First-principles data

At the HSE06 level, the neutral point defect V$_\text{Se}$ (site 2 of 3) in ordered WS$_{0.5}$Se$_{1.5}$ [P3m1, no. 156] (24-atom cell) shows a theoretical maximum gap around the Fermi energy of 0.775 eV and a theoretical energy gap between occupied and unoccupied states of 0.775 eV.
According to r2SCAN, a (100)-oriented NbO$_{4}$V surface [Imm2, no. 44] (7.9 Å film) has a valence band maximum below the vacuum level of 4.41 eV.
According to PBE, the (0001) surface of MoRu3 [P63/mmc] (12.9 Å film) has a surface energy of 2.39 J/m2.
According to PBE+D3, a (11-20)-oriented AlCu$_{2}$InO$_{4}$ surface [P-3m1, no. 164] (6.1 Å film) (remark: doubtful: it includes the strain energy of another functional's geometry) has a surface energy of 0.93 J/m2.
At the PBEsol level, Ir$_{2}$MoSi$_{2}$Ta [Pmc2$_{1}$, no. 26] shows a length of lattice vector a of 3.799 Å, a cell length b of 7.176 Å, a length of lattice vector c of 6.298 Å, a mass per unit volume of 13.88 g/cc, an average nearest-neighbour interatomic distance of 2.437 Å and an average distance from Ta to its 15 nearest neighbors of 2.923 Å.
At the PBE+D3(BJ) level, a sheet of HfTiS4 [P2/m] (2 layers) shows an electron affinity of 5.70 eV.
At the PBE0@PBE level, AlAs$_{2}$B [P-4m2, no. 115] shows a theoretical E$_{g}$ of 2.01 eV.
At the LDA level, the neutral point defect V$_\text{Al}$ (site 5 of 5) in Al$_{5}$As$_{5}$GaP [P3m1, no. 156] (36-atom cell, from the pure elements) (remark: doubtful: it includes the strain energy of another functional's geometry) shows an E$_{f}$ of 1.54 eV.
At the PBE+D3(BJ) level, the point defect Cl$_\text{Se}$ in 3R-MoSSe [R3m, no. 160] (14.3% Cl) shows a length of lattice vector a of 3.199 Å, a length of lattice vector c of 18.43 Å, an avg. dopant–NN distance (3 neighbors) of 2.491 Å and a relative change in mean atomic volume of -0.868 %.
According to LDA, GaInNSb [P3m1, no. 156] (remark: doubtful: it includes the strain energy of another functional's geometry) has a ΔH$_{f}$ of 0.03 eV atom⁻¹.
According to rigid-ion Morse (force field), BaSrZrTiO6 [F-43m] has a volume per atom of 13.4 Å³ per atom.
According to PBE, rhombohedral molybdenum diboride has an electronic density of states near the Fermi level (within about 0.4 eV) of 0.299 states/eV per atom.
At the PET-MAD-S 1.6 (machine-learned potential) level, the neutral point defect Sc$_\text{Cd}$ in Al$_{2}$CdMgSc$_{4}$ [R-3m, no. 166] (32-atom cell, from the pure elements) shows an E$_{f}$ of 0.98 eV.
At the PBEsol level, a (100)-oriented Ag$_{2}$CuSn surface [Pmn2$_{1}$, no. 31] (9.2 Å film) shows an electronic density of states near the Fermi level (within about 0.2 eV) of 0.248 states/eV per atom.
At the PBE level, Hf$_{2}$O$_{8}$SiSn [P-1, no. 2] shows a CBM effective mass of 0.44 m_e.
At the PBE+D3(BJ) level, AsScSe$_{2}$Te [R3m, no. 160] shows a volume per atom of 24.0 Å³ per atom.
At the revPBE level, a 2D form of antimony trisulfide [P-3m1, no. 164] (1 layer) shows a theoretical lowest direct band-gap energy E$_{dir}$ of 1.044 eV. In experiments on bulk Sb2S3 (Pnma), the smallest direct gap is 1.72 eV (single crystal, direct, optical absorption).
According to PET-OMAD-S (machine-learned potential), the point defect Ag$_\text{Ca}$ in CaSb$_{2}$Zn$_{2}$ [P-3m1, no. 164] (1 in 6) has an energy of substitution of 3.09 eV.
According to PW91, K4Pb2P2BrCl [Immm] (remark: doubtful: the cell and its end members may not have kept one structure) has a K$_{2}$PbPCl–K$_{2}$PbPBr mixing energy (Cmmm endmembers as reference) of -2.032 meV per atom.
At the PBE level, a (001)-oriented rock-salt yttrium nitride surface [Fm-3m, no. 225] (14.7 Å film) shows an electron affinity of 3.00 eV.
At the PBEsol level, the (11-20) surface of GaAlInN3 [P3m1] (9.1 Å film) shows a workfunction of 4.79 eV.
According to PBE, the (11-20) surface of SnGeSe2 [R3m] (8.2 Å film) has a surface energy of 0.17 J/m2.
According to PBEsol, a neutral In vacancy (site 2 of 2) in In2GaAlO6 [R3] (40-atom simulation cell) has a net spin magnetic moment per cell of 3 Bohr magnetons and a largest atomic spin magnetic moment of 0.395 Bohr magnetons.
At the PBE level, the (110) surface of MgO [Fm-3m] (22.3 Å film) shows a valence band maximum below the vacuum level of 4.63 eV. In the lab, MgO (Fm-3m) shows an ionisation energy of 6.7 eV (MIES).